{"formula": "cubic Y2O3", "case": "defect pair of substitutional Al on the Y site and substitutional Hf on the Y site (Al_Y–Hf_Y), charge-state-specific ground-state geometry", "xc": "HSE06 hybrid DFT", "remark": "not checked against measurements", "change in defect formation energy at -1.5% volumetric strain under hydrostatic deformation, charge state +1, Fermi level at the VBM [meV]": -230, "change in defect formation energy at +1.5% volumetric strain under hydrostatic deformation, charge state +1, Fermi level at the VBM [meV]": 213, "formation energy shift for q = +1 at E_F = E_V under -2% in-plane biaxial strain on (001), energetically preferred orientation [meV]": -329, "formation energy shift for q = +1 at E_F = E_V under +2% in-plane biaxial strain on (001), energetically preferred orientation [meV]": 286, "change in defect formation energy at -1% strain under uniaxial stress along [110] for charge state +1, most favorable orientation, Fermi level at the VBM [meV]": -120, "change in defect formation energy at +1% strain under uniaxial stress along [110] for charge state +1, most favorable orientation, Fermi level at the VBM [meV]": -16}
{"formula": "4H-SiC", "sg": "No. 186", "case": "defect pair of substitutional S on the C site and a native C interstitial (S_C–C_i), charge-state-specific ground-state geometry", "xc": "HSE06 hybrid DFT", "remark": "not checked against measurements", "change in defect formation energy at -1.5% volumetric strain under hydrostatic deformation, charge state +1, Fermi level at the VBM [meV]": 458, "change in defect formation energy at +1.5% volumetric strain under hydrostatic deformation, charge state +1, Fermi level at the VBM [meV]": -447, "formation enthalpy change of the defect in charge state +1 with -2% equibiaxial strain in the (001) plane, Fermi energy at the valence-band edge [meV]": 1496, "formation enthalpy change of the defect in charge state +1 with +2% equibiaxial strain in the (001) plane, Fermi energy at the valence-band edge [meV]": -1312, "change in defect formation energy at -1% strain under uniaxial stress along [100] for charge state +1, most favorable orientation, Fermi level at the VBM [meV]": 185, "change in defect formation energy at +1% strain under uniaxial stress along [100] for charge state +1, most favorable orientation, Fermi level at the VBM [meV]": -355}
{"formula": "zinc-blende BN", "case": "substitutional Mg on the B site (Mg_B), charge-state-specific ground-state geometry", "xc": "HSE06 hybrid DFT", "remark": "not checked against measurements", "change in defect formation energy at -1.5% volumetric strain under hydrostatic deformation, charge state -1, Fermi level at the VBM [meV]": 388, "change in defect formation energy at +1.5% volumetric strain under hydrostatic deformation, charge state -1, Fermi level at the VBM [meV]": -381, "formation energy shift for q = -1 at E_F = E_V under -2% in-plane biaxial strain on (001), energetically preferred orientation [meV]": 683, "formation energy shift for q = -1 at E_F = E_V under +2% in-plane biaxial strain on (001), energetically preferred orientation [meV]": -991, "change in defect formation energy at -1% strain under uniaxial stress along [110] for charge state -1, most favorable orientation, Fermi level at the VBM [meV]": 145, "change in defect formation energy at +1% strain under uniaxial stress along [110] for charge state -1, most favorable orientation, Fermi level at the VBM [meV]": -252}
{"formula": "wurtzite GaN", "case": "defect pair of substitutional Al on the Ga site and a native N interstitial (Al_Ga–N_i), charge-state-specific ground-state geometry", "xc": "HSE06 hybrid DFT", "remark": "not checked against measurements", "formation energy change ΔE_form of the defect in charge state 0 for a -1.5% hydrostatic change in cell volume [meV]": 165, "formation energy change ΔE_form of the defect in charge state 0 for a +1.5% hydrostatic change in cell volume [meV]": -164, "ΔE_form (-2% biaxial strain, (001) plane, q = 0) [meV]": 349, "formation enthalpy change of the defect in charge state 0 with uniaxial loading along [100] to -1% strain, preferred orientation [meV]": -1, "formation enthalpy change of the defect in charge state 0 with uniaxial loading along [100] to +1% strain, preferred orientation [meV]": -104}
{"formula": "CuAu-type In0.5Ga0.5As", "case": "substitutional Cr on the Ga site (Cr_Ga), ordered alloy, lowest-energy configuration for each charge state", "xc": "HSE06 hybrid DFT", "remark": "not checked against measurements", "formation energy change ΔE_form of the defect in charge state 0 for a -1.5% hydrostatic change in cell volume [meV]": 2, "formation energy change ΔE_form of the defect in charge state 0 for a +1.5% hydrostatic change in cell volume [meV]": -3, "ΔE_form (-2% biaxial strain, (001) plane, q = 0) [meV]": 93, "ΔE_form (+2% biaxial strain, (001) plane, q = 0) [meV]": -98, "formation enthalpy change of the defect in charge state 0 with uniaxial loading along the tetragonal-cell [100] direction to -1% strain, preferred orientation [meV]": -10, "formation enthalpy change of the defect in charge state 0 with uniaxial loading along the tetragonal-cell [100] direction to +1% strain, preferred orientation [meV]": -55}
{"formula": "monoclinic HfO2", "case": "defect pair of substitutional C on the O site and substitutional Ta on the Hf site (C_O–Ta_Hf), charge-state-specific ground-state geometry", "xc": "HSE06 hybrid DFT", "remark": "not checked against measurements", "change in defect formation energy at -1.5% volumetric strain under hydrostatic deformation, charge state -1, Fermi level at the VBM [meV]": 53, "change in defect formation energy at +1.5% volumetric strain under hydrostatic deformation, charge state -1, Fermi level at the VBM [meV]": -26, "formation enthalpy change of the defect in charge state -1 with -2% equibiaxial strain in the (001) plane, Fermi energy at the valence-band edge [meV]": 79, "formation enthalpy change of the defect in charge state -1 with +2% equibiaxial strain in the (001) plane, Fermi energy at the valence-band edge [meV]": -29, "strain-induced shift in formation energy for charge state q = -1 with E_F at the valence band maximum, uniaxial stress along [100], ε = -1% [meV]": 49, "strain-induced shift in formation energy for charge state q = -1 with E_F at the valence band maximum, uniaxial stress along [100], ε = +1% [meV]": -43}
{"formula": "alpha-Ge", "case": "Hg at a substitutional site (Hg_Ge), charge-state-specific ground-state geometry", "xc": "HSE06 hybrid DFT", "change in defect formation energy at -1.5% volumetric strain under hydrostatic deformation, charge state -2, Fermi level at the VBM [meV]": 85, "change in defect formation energy at +1.5% volumetric strain under hydrostatic deformation, charge state -2, Fermi level at the VBM [meV]": -84, "formation energy shift for q = -2 at E_F = E_V under -2% in-plane biaxial strain on (001), energetically preferred orientation [meV]": -65, "formation energy shift for q = -2 at E_F = E_V under +2% in-plane biaxial strain on (001), energetically preferred orientation [meV]": -513, "change in defect formation energy at -1% strain under uniaxial stress along [110] for charge state -2, most favorable orientation, Fermi level at the VBM [meV]": -102, "change in defect formation energy at +1% strain under uniaxial stress along [110] for charge state -2, most favorable orientation, Fermi level at the VBM [meV]": -125}
{"formula": "zinc-blende AlAs", "sg": "F-43m", "case": "Cu on Al's site, in its lowest form at each charge", "xc": "HSE06 hybrid DFT", "remark": "the spin is unsure; not checked against measurements", "formation energy change ΔE_form of the defect in charge state 0 for a -1.5% hydrostatic change in cell volume [meV]": -23, "formation energy change ΔE_form of the defect in charge state 0 for a +1.5% hydrostatic change in cell volume [meV]": 20, "change in defect formation energy at -2% biaxial strain in the (001) plane, most favorable orientation, charge state 0 [meV]": -184, "change in defect formation energy at +2% biaxial strain in the (001) plane, most favorable orientation, charge state 0 [meV]": -45, "formation enthalpy change of the defect in charge state 0 with uniaxial loading along [110] to -1% strain, preferred orientation [meV]": -28, "formation enthalpy change of the defect in charge state 0 with uniaxial loading along [110] to +1% strain, preferred orientation [meV]": -41}
{"formula": "wurtzite ZnO", "sg": "No. 186", "case": "defect pair of substitutional Na on the Zn site and Li at an interstitial site (Na_Zn–Li_i), charge-state-specific ground-state geometry", "xc": "HSE06 hybrid DFT", "remark": "not checked against measurements", "formation energy change ΔE_form of the defect in charge state 0 for a -1.5% hydrostatic change in cell volume [meV]": 124, "formation energy change ΔE_form of the defect in charge state 0 for a +1.5% hydrostatic change in cell volume [meV]": -124, "ΔE_form (-2% biaxial strain, (001) plane, q = 0) [meV]": 149, "ΔE_form (+2% biaxial strain, (001) plane, q = 0) [meV]": -169, "formation energy relative to the unstrained crystal at -1% strain under [100] uniaxial stress, defect charge 0 [meV]": 22, "formation energy relative to the unstrained crystal at +1% strain under [100] uniaxial stress, defect charge 0 [meV]": -23}
{"formula": "rutile GeO2", "sg": "No. 136", "case": "substitutional Hg on the Ge site (Hg_Ge), charge-state-specific ground-state geometry", "xc": "HSE06 hybrid DFT", "remark": "the supercell may bias an open shell's anisotropy; not checked against measurements", "change in defect formation energy at -1.5% volumetric strain under hydrostatic deformation, charge state -1, Fermi level at the VBM [meV]": 385, "change in defect formation energy at +1.5% volumetric strain under hydrostatic deformation, charge state -1, Fermi level at the VBM [meV]": -370, "formation enthalpy change of the defect in charge state -1 with +2% equibiaxial strain in the (001) plane, Fermi energy at the valence-band edge [meV]": -593, "strain-induced shift in formation energy for charge state q = -1 with E_F at the valence band maximum, uniaxial stress along [100], ε = -1% [meV]": 92, "strain-induced shift in formation energy for charge state q = -1 with E_F at the valence band maximum, uniaxial stress along [100], ε = +1% [meV]": -89}
{"formula": "zinc-blende InP", "sg": "No. 216", "case": "defect pair of substitutional Cd on the In site and substitutional Si on the In site (Cd_In–Si_In), charge-state-specific ground-state geometry", "xc": "HSE06 hybrid DFT", "formation energy change ΔE_form of the defect in charge state 0 for a -1.5% hydrostatic change in cell volume [meV]": -116, "formation energy change ΔE_form of the defect in charge state 0 for a +1.5% hydrostatic change in cell volume [meV]": 110, "change in defect formation energy at -2% biaxial strain in the (001) plane, most favorable orientation, charge state 0 [meV]": -154, "change in defect formation energy at +2% biaxial strain in the (001) plane, most favorable orientation, charge state 0 [meV]": 119, "formation enthalpy change of the defect in charge state 0 with uniaxial loading along [110] to -1% strain, preferred orientation [meV]": -37, "formation enthalpy change of the defect in charge state 0 with uniaxial loading along [110] to +1% strain, preferred orientation [meV]": 28}
{"formula": "low quartz (SiO2)", "case": "defect pair of substitutional C on the Si site and substitutional Ga on the Si site (C_Si–Ga_Si), charge-state-specific ground-state geometry", "xc": "HSE06 hybrid DFT", "remark": "the supercell may bias an open shell's anisotropy; not checked against measurements", "formation energy change ΔE_form of the defect in charge state 0 for a -1.5% hydrostatic change in cell volume [meV]": -1, "formation energy change ΔE_form of the defect in charge state 0 for a +1.5% hydrostatic change in cell volume [meV]": 5, "ΔE_form (-2% biaxial strain, (001) plane, q = 0) [meV]": -22, "ΔE_form (+2% biaxial strain, (001) plane, q = 0) [meV]": 27, "formation enthalpy change of the defect in charge state 0 with uniaxial loading along [100] to -1% strain, preferred orientation [meV]": -76, "formation enthalpy change of the defect in charge state 0 with uniaxial loading along [100] to +1% strain, preferred orientation [meV]": -40}
{"formula": "zinc-blende ZnTe", "case": "defect pair of substitutional P on the Te site and a Zn vacancy defect (P_Te–Vac_Zn), charge-state-specific ground-state geometry", "xc": "HSE06 hybrid DFT", "remark": "not checked against measurements", "change in defect formation energy at -1.5% volumetric strain under hydrostatic deformation, charge state -1, Fermi level at the VBM [meV]": -61, "change in defect formation energy at +1.5% volumetric strain under hydrostatic deformation, charge state -1, Fermi level at the VBM [meV]": 43, "formation energy shift for q = -1 at E_F = E_V under -2% in-plane biaxial strain on (001), energetically preferred orientation [meV]": -313, "formation energy shift for q = -1 at E_F = E_V under +2% in-plane biaxial strain on (001), energetically preferred orientation [meV]": -136, "change in defect formation energy at -1% strain under uniaxial stress along [110] for charge state -1, most favorable orientation, Fermi level at the VBM [meV]": -126, "change in defect formation energy at +1% strain under uniaxial stress along [110] for charge state -1, most favorable orientation, Fermi level at the VBM [meV]": -41}
{"formula": "wurtzite AlN", "case": "defect pair of substitutional Mg on the Al site and substitutional Zr on the Al site (Mg_Al–Zr_Al), charge-state-specific ground-state geometry", "xc": "HSE06 hybrid DFT", "remark": "not checked against measurements", "change in defect formation energy at -1.5% volumetric strain under hydrostatic deformation, charge state +1, Fermi level at the VBM [meV]": 271, "change in defect formation energy at +1.5% volumetric strain under hydrostatic deformation, charge state +1, Fermi level at the VBM [meV]": -265, "formation enthalpy change of the defect in charge state +1 with -2% equibiaxial strain in the (001) plane, Fermi energy at the valence-band edge [meV]": 577, "formation enthalpy change of the defect in charge state +1 with +2% equibiaxial strain in the (001) plane, Fermi energy at the valence-band edge [meV]": -592, "change in defect formation energy at -1% strain under uniaxial stress along [100] for charge state +1, most favorable orientation, Fermi level at the VBM [meV]": 97, "change in defect formation energy at +1% strain under uniaxial stress along [100] for charge state +1, most favorable orientation, Fermi level at the VBM [meV]": -106}
{"formula": "c-Si", "case": "defect pair of In at a substitutional site and Sb at a substitutional site (In_Si–Sb_Si), charge-state-specific ground-state geometry", "xc": "HSE06 hybrid DFT", "formation energy change ΔE_form of the defect in charge state 0 for a -1.5% hydrostatic change in cell volume [meV]": 210, "formation energy change ΔE_form of the defect in charge state 0 for a +1.5% hydrostatic change in cell volume [meV]": -205, "change in defect formation energy at -2% biaxial strain in the (001) plane, most favorable orientation, charge state 0 [meV]": 346, "change in defect formation energy at +2% biaxial strain in the (001) plane, most favorable orientation, charge state 0 [meV]": -348, "formation enthalpy change of the defect in charge state 0 with uniaxial loading along [110] to -1% strain, preferred orientation [meV]": 75, "formation enthalpy change of the defect in charge state 0 with uniaxial loading along [110] to +1% strain, preferred orientation [meV]": -87}
{"formula": "rhombohedral LaAlO3", "sg": "No. 167", "case": "substitutional vanadium on the Al site, charge-state-specific ground-state geometry", "xc": "HSE06 hybrid DFT", "remark": "rough, as the host's stress is far from linear; not checked against measurements", "change in defect formation energy at -1.5% volumetric strain under hydrostatic deformation, charge state +2, Fermi level at the VBM [meV]": 44, "change in defect formation energy at +1.5% volumetric strain under hydrostatic deformation, charge state +2, Fermi level at the VBM [meV]": -42, "formation enthalpy change of the defect in charge state +2 with +2% equibiaxial strain in the (001) plane, Fermi energy at the valence-band edge [meV]": 93, "change in defect formation energy at -1% strain under uniaxial stress along [100] for charge state +2, most favorable orientation, Fermi level at the VBM [meV]": 161, "change in defect formation energy at +1% strain under uniaxial stress along [100] for charge state +2, most favorable orientation, Fermi level at the VBM [meV]": 56}
{"formula": "cubic diamond (C)", "case": "defect pair of S at a substitutional site and a native C interstitial (S_C–C_i), charge-state-specific ground-state geometry", "xc": "HSE06 hybrid DFT", "change in defect formation energy at -1.5% volumetric strain under hydrostatic deformation, charge state +1, Fermi level at the VBM [meV]": 735, "change in defect formation energy at +1.5% volumetric strain under hydrostatic deformation, charge state +1, Fermi level at the VBM [meV]": -716, "formation energy shift for q = +1 at E_F = E_V under -2% in-plane biaxial strain on (001), energetically preferred orientation [meV]": 1272, "formation energy shift for q = +1 at E_F = E_V under +2% in-plane biaxial strain on (001), energetically preferred orientation [meV]": -1882, "change in defect formation energy at -1% strain under uniaxial stress along [110] for charge state +1, most favorable orientation, Fermi level at the VBM [meV]": 275, "change in defect formation energy at +1% strain under uniaxial stress along [110] for charge state +1, most favorable orientation, Fermi level at the VBM [meV]": -502}
{"formula": "zinc-blende GaAs", "sg": "F-43m", "case": "Hg on Ga's site, in its lowest form at each charge", "xc": "HSE06 hybrid DFT", "change in defect formation energy at -1.5% volumetric strain under hydrostatic deformation, charge state -1, Fermi level at the VBM [meV]": 66, "change in defect formation energy at +1.5% volumetric strain under hydrostatic deformation, charge state -1, Fermi level at the VBM [meV]": -65, "formation enthalpy change of the defect in charge state -1 with -2% equibiaxial strain in the (001) plane, Fermi energy at the valence-band edge [meV]": 14, "formation enthalpy change of the defect in charge state -1 with +2% equibiaxial strain in the (001) plane, Fermi energy at the valence-band edge [meV]": -242, "strain-induced shift in formation energy for charge state q = -1 with E_F at the valence band maximum, uniaxial stress along [110], ε = -1% [meV]": -36, "strain-induced shift in formation energy for charge state q = -1 with E_F at the valence band maximum, uniaxial stress along [110], ε = +1% [meV]": -59}
{"formula": "ZrSiO4", "sg": "I41/amd", "case": "La on Zr's site next to N on O's site, in its lowest form at each charge", "xc": "HSE06 hybrid DFT", "remark": "the spin is unsure; the supercell may bias an open shell's anisotropy; not checked against measurements", "formation energy change ΔE_form of the defect in charge state 0 for a -1.5% hydrostatic change in cell volume [meV]": 423, "formation energy change ΔE_form of the defect in charge state 0 for a +1.5% hydrostatic change in cell volume [meV]": -411, "ΔE_form (-2% biaxial strain, (001) plane, q = 0) [meV]": 810, "ΔE_form (+2% biaxial strain, (001) plane, q = 0) [meV]": -698, "formation enthalpy change of the defect in charge state 0 with uniaxial loading along [100] to -1% strain, preferred orientation [meV]": 156, "formation enthalpy change of the defect in charge state 0 with uniaxial loading along [100] to +1% strain, preferred orientation [meV]": -206}
{"formula": "m-ZrO2", "case": "defect pair of substitutional Cl on the O site and substitutional Y on the Zr site (Cl_O–Y_Zr), charge-state-specific ground-state geometry", "xc": "HSE06 hybrid DFT", "remark": "the supercell may bias an open shell's anisotropy; unreliable, as a carrier is only weakly bound; not checked against measurements", "change in defect formation energy at -1.5% volumetric strain under hydrostatic deformation, charge state -1, Fermi level at the VBM [meV]": 211, "change in defect formation energy at +1.5% volumetric strain under hydrostatic deformation, charge state -1, Fermi level at the VBM [meV]": -228, "formation enthalpy change of the defect in charge state -1 with -2% equibiaxial strain in the (001) plane, Fermi energy at the valence-band edge [meV]": 884, "formation enthalpy change of the defect in charge state -1 with +2% equibiaxial strain in the (001) plane, Fermi energy at the valence-band edge [meV]": -727, "strain-induced shift in formation energy for charge state q = -1 with E_F at the valence band maximum, uniaxial stress along [100], ε = -1% [meV]": 84, "strain-induced shift in formation energy for charge state q = -1 with E_F at the valence band maximum, uniaxial stress along [100], ε = +1% [meV]": -93}
{"formula": "HfZrO4", "sg": "Pc", "case": "W on Hf's site next to a vacancy of O, an ordered alloy, in its lowest form at each charge", "xc": "HSE06 hybrid DFT", "remark": "the spin is unsure; not checked against measurements", "change in defect formation energy at -1.5% volumetric strain under hydrostatic deformation, charge state +2, Fermi level at the VBM [meV]": -111, "change in defect formation energy at +1.5% volumetric strain under hydrostatic deformation, charge state +2, Fermi level at the VBM [meV]": 84, "formation enthalpy change of the defect in charge state +2 with -2% equibiaxial strain in the (001) plane, Fermi energy at the valence-band edge [meV]": -121, "formation enthalpy change of the defect in charge state +2 with +2% equibiaxial strain in the (001) plane, Fermi energy at the valence-band edge [meV]": -30, "strain-induced shift in formation energy for charge state q = +2 with E_F at the valence band maximum, uniaxial stress along [100], ε = -1% [meV]": 34, "strain-induced shift in formation energy for charge state q = +2 with E_F at the valence band maximum, uniaxial stress along [100], ε = +1% [meV]": -46}
{"formula": "sapphire (Al2O3)", "case": "defect pair of substitutional Ga on the Al site and H at an interstitial site (Ga_Al–H_i), charge-state-specific ground-state geometry", "xc": "HSE06 hybrid DFT", "remark": "not checked against measurements", "change in defect formation energy at -1.5% volumetric strain under hydrostatic deformation, charge state +1, Fermi level at the VBM [meV]": 145, "change in defect formation energy at +1.5% volumetric strain under hydrostatic deformation, charge state +1, Fermi level at the VBM [meV]": -142, "formation enthalpy change of the defect in charge state +1 with -2% equibiaxial strain in the (001) plane, Fermi energy at the valence-band edge [meV]": 331, "formation enthalpy change of the defect in charge state +1 with +2% equibiaxial strain in the (001) plane, Fermi energy at the valence-band edge [meV]": -117, "change in defect formation energy at -1% strain under uniaxial stress along [100] for charge state +1, most favorable orientation, Fermi level at the VBM [meV]": 36, "change in defect formation energy at +1% strain under uniaxial stress along [100] for charge state +1, most favorable orientation, Fermi level at the VBM [meV]": -55}
{"formula": "zinc-blende ZnS", "case": "defect pair of substitutional Ag on the Zn site and substitutional Al on the Zn site (Ag_Zn–Al_Zn), charge-state-specific ground-state geometry", "xc": "HSE06 hybrid DFT", "remark": "not checked against measurements", "formation energy change ΔE_form of the defect in charge state 0 for a -1.5% hydrostatic change in cell volume [meV]": 51, "formation energy change ΔE_form of the defect in charge state 0 for a +1.5% hydrostatic change in cell volume [meV]": -50, "change in defect formation energy at -2% biaxial strain in the (001) plane, most favorable orientation, charge state 0 [meV]": 45, "change in defect formation energy at +2% biaxial strain in the (001) plane, most favorable orientation, charge state 0 [meV]": -69, "formation enthalpy change of the defect in charge state 0 with uniaxial loading along [110] to -1% strain, preferred orientation [meV]": 11, "formation enthalpy change of the defect in charge state 0 with uniaxial loading along [110] to +1% strain, preferred orientation [meV]": -18}
{"formula": "MgO", "sg": "No. 225", "case": "defect pair of substitutional N on the O site and substitutional Sc on the Mg site (N_O–Sc_Mg), charge-state-specific ground-state geometry", "xc": "HSE06 hybrid DFT", "remark": "the supercell may bias an open shell's anisotropy; not checked against measurements", "change in defect formation energy at -1.5% volumetric strain under hydrostatic deformation, charge state +1, Fermi level at the VBM [meV]": 118, "change in defect formation energy at +1.5% volumetric strain under hydrostatic deformation, charge state +1, Fermi level at the VBM [meV]": -112, "formation energy shift for q = +1 at E_F = E_V under -2% in-plane biaxial strain on (001), energetically preferred orientation [meV]": 268, "formation energy shift for q = +1 at E_F = E_V under +2% in-plane biaxial strain on (001), energetically preferred orientation [meV]": -172, "change in defect formation energy at -1% strain under uniaxial stress along [110] for charge state +1, most favorable orientation, Fermi level at the VBM [meV]": 45, "change in defect formation energy at +1% strain under uniaxial stress along [110] for charge state +1, most favorable orientation, Fermi level at the VBM [meV]": -32}
{"formula": "beta-Ga2O3", "case": "defect pair of substitutional Hf on the Ga site and substitutional Mg on the Ga site (Hf_Ga–Mg_Ga), charge-state-specific ground-state geometry", "xc": "HSE06 hybrid DFT", "remark": "not checked against measurements", "formation energy change ΔE_form of the defect in charge state 0 for a -1.5% hydrostatic change in cell volume [meV]": 181, "formation energy change ΔE_form of the defect in charge state 0 for a +1.5% hydrostatic change in cell volume [meV]": -179, "ΔE_form (-2% biaxial strain, (001) plane, q = 0) [meV]": 325, "ΔE_form (+2% biaxial strain, (001) plane, q = 0) [meV]": -342, "formation energy relative to the unstrained crystal at -1% strain under [100] uniaxial stress, defect charge 0 [meV]": 42, "formation energy relative to the unstrained crystal at +1% strain under [100] uniaxial stress, defect charge 0 [meV]": -40}
{"formula": "HfSiO4", "sg": "I41/amd", "case": "N on O's site next to Y on Hf's site, in its lowest form at each charge", "xc": "HSE06 hybrid DFT", "remark": "the pair may not be bound; not checked against measurements", "change in defect formation energy at -1.5% volumetric strain under hydrostatic deformation, charge state -2, Fermi level at the VBM [meV]": 282, "change in defect formation energy at +1.5% volumetric strain under hydrostatic deformation, charge state -2, Fermi level at the VBM [meV]": -286, "formation enthalpy change of the defect in charge state -2 with -2% equibiaxial strain in the (001) plane, Fermi energy at the valence-band edge [meV]": 456, "formation enthalpy change of the defect in charge state -2 with +2% equibiaxial strain in the (001) plane, Fermi energy at the valence-band edge [meV]": -450, "change in defect formation energy at -1% strain under uniaxial stress along [100] for charge state -2, most favorable orientation, Fermi level at the VBM [meV]": 98, "change in defect formation energy at +1% strain under uniaxial stress along [100] for charge state -2, most favorable orientation, Fermi level at the VBM [meV]": -115}
{"formula": "cubic BAs", "sg": "F-43m", "case": "Si on As's site next to a vacancy of B, in its lowest form at each charge", "xc": "HSE06 hybrid DFT", "remark": "not checked against measurements", "formation energy change ΔE_form of the defect in charge state 0 for a -1.5% hydrostatic change in cell volume [meV]": -32, "formation energy change ΔE_form of the defect in charge state 0 for a +1.5% hydrostatic change in cell volume [meV]": 19, "change in defect formation energy at -2% biaxial strain in the (001) plane, most favorable orientation, charge state 0 [meV]": -134, "change in defect formation energy at +2% biaxial strain in the (001) plane, most favorable orientation, charge state 0 [meV]": -16, "formation enthalpy change of the defect in charge state 0 with uniaxial loading along [110] to -1% strain, preferred orientation [meV]": -44, "formation enthalpy change of the defect in charge state 0 with uniaxial loading along [110] to +1% strain, preferred orientation [meV]": -11}
{"formula": "bcc Fe", "case": "W at a substitutional site (W_Fe)", "xc": "RPBE", "remark": "this method missed its lab check", "hydrostatic strain-induced shift in formation energy at ΔV/V = -1.5% [meV]": 110, "hydrostatic strain-induced shift in formation energy at ΔV/V = +1.5% [meV]": -103, "strain-induced change in formation energy, (110) biaxial strain of -2% [meV]": 197, "strain-induced change in formation energy, (110) biaxial strain of +2% [meV]": -119, "formation energy change ΔE_form (uniaxial stress ∥ [100], -1% strain) [meV]": 23, "formation energy change ΔE_form (uniaxial stress ∥ [100], +1% strain) [meV]": -20}